Calculated properties

We ran DFT (LDA) on a 2D sheet of 4H(b)-tantalum(IV) selenide (2 monolayers) and found that its density of electronic states g(E) within roughly 0.2 eV on either side of the Fermi level is 0.675 states/eV per atom.
We ran RPBE on the (010) surface of MoPAs in Cmc21 (11.6 Å film) and found that its density of electronic states g(E) within roughly 0.2 eV on either side of the Fermi level is 0.336 states/eV per atom.